First-principles data

r2SCAN+rVV10 predicts that monoclinic C14H15NO2S2 (space group No. 4) has a computed bandgap energy of 3.6 eV. r²SCAN predicts that monoclinic CuCoSe4 (space group No. 10) has a computed bandgap energy of 0.0 eV. HSE06 predicts that rhombohedral Y4GeS3 (space group No. 166) has a computed bandgap energy of 0.0 eV. HSE06 predicts that tetragonal PuTa4O12 (space group No. 139) has a computed bandgap energy of 2.9 eV. HSE06 predicts that orthorhombic K2FeF5 (space group No. 62) has a computed bandgap energy of 5.2 eV. HSE06 gives Cs2BeF4 (space group Pnma) a computed bandgap energy of 9.1 eV. r²SCAN gives TiTaAl (space group P63/mmc) a computed bandgap energy of 0.0 eV. GW (G0W0@HSE06) gives tetragonal Cd2SnGeAs4 (space group No. 82) a computed bandgap energy of 0.5 eV. r2SCAN+rVV10 gives rhombohedral In4SnSe8 (space group No. 160) a computed bandgap energy of 0.1 eV. r2SCAN+U predicts that rhombohedral MgVO2 (space group No. 166) has a computed bandgap energy of 2.4 eV. Experimentally, ZnMn2O4 (spinel, I41/amd) has a band gap of 1.7 eV (p-type). HSE06 gives ZnMn2O4 (space group Fddd) a computed bandgap energy of 2.9 eV. HSE06 predicts that Mg3MnO4 (space group I4/mmm) has a computed bandgap energy of 3.7 eV.